Simulation summary

crystal	symmetry	case	functional	remark	result
C14H8Se2	P21/c	on the lattice of C14H8S2	mBEEF	-	hole mass (harmonic mean over directions) 4.003 m_e
C2ZnN2	I-42d	on the lattice of C2HgN2	HSE06+D3	doubtful	hole mass (harmonic mean over directions) 4.489 m_e
iodine(V) fluoride (IF5)	Cmc21	-	LDA	doubtful	hole mass (harmonic mean over directions) 2.005 m_e
O6Si2Sn	C222	at 5 GPa	GGA-PBEsol	doubtful	hole mass (harmonic mean over directions) 1.672 m_e
CaGe2O7Ti	C2	-	EV93	doubtful	hole mass (harmonic mean over directions) 2.530 m_e
MgTe7Zn6	R3m	+2.25% biaxial strain in the (11-20) plane	r²SCAN	-	hole mass (harmonic mean over directions) 0.262 m_e; energy relative to the unstrained cell 8.173 meV/atom; mean in-plane stress, positive in tension 2.098 GPa
Tl3NbO4	I-42m	-	mBJ	-	hole mass (harmonic mean over directions) 1.070 m_e
AgGaOS	P21/c	-	WC	-	hole mass (harmonic mean over directions) 0.989 m_e
montroydite (mercury oxide)	-	-	LDA	doubtful	hole mass (harmonic mean over directions) 1.172 m_e
Al2Ga2N7Sc3	R3m	+2.4% uniaxial strain along [11-20], other dimensions held	r2SCAN+D3(BJ)-ATM	-	hole mass (harmonic mean over directions) 0.558 m_e; energy relative to the unstrained cell 8.112 meV/atom; uniaxial stress, positive in tension 10.71 GPa
hexagonal gadolinium(III) oxide	P-3m1	-	r²SCAN	-	hole mass (harmonic mean over directions) 1.022 m_e; largest spin moment on one atom 6.750 μB
CaCdHP	P63mc	-1% biaxial strain in the (0001) plane	TASK	-	hole mass (harmonic mean over directions) 0.593 m_e
YOI	R-3m	-	r2SCAN+D3(BJ)	-	hole mass (harmonic mean over directions) 0.711 m_e
Al5Ga3N8	C222	+1.5% uniaxial strain along [100], other dimensions held	r²SCAN	doubtful	hole mass (harmonic mean over directions) 0.776 m_e
Mg2SSeTe3Zn3	C2221	-	r²SCAN	-	hole mass (harmonic mean over directions) 0.375 m_e
Mg6O8Sn	Fm-3m	+1.5% biaxial strain in the (001) plane	GGA-PBEsol	doubtful	hole mass (harmonic mean over directions) 1.520 m_e
C4H2N10O7	Pc	at 3 GPa	LDA	-	hole mass (harmonic mean over directions) 2.879 m_e
Ca2F2Se	P-3m1	on the lattice of Ca2SF2	HSE	doubtful	hole mass (harmonic mean over directions) 0.806 m_e
Al3CuP2Te2	P-4m2	-	SCAN+rVV10	doubtful	hole mass (harmonic mean over directions) 0.393 m_e
tetragonal CHN	I4mm	at 2 GPa	MGGAC	doubtful	hole mass (harmonic mean over directions) 2.368 m_e
CaSc2SiO6	Cc	-	GGA-PBEsol	doubtful	hole mass (harmonic mean over directions) 2.750 m_e
C7H7ClO4	P-1	-	PBEsol+D3(BJ)	doubtful	hole mass (harmonic mean over directions) 5.075 m_e
Ag2Cl6NaSc	R3	at 6 GPa	GGA-PBEsol	doubtful: two programs disagree under PBEsol	hole mass (harmonic mean over directions) 2.581 m_e
Hg2Mg6S7Se	P3m1	on the lattice of Hg2Cd6S7Se	r²SCAN	-	hole mass (harmonic mean over directions) 0.535 m_e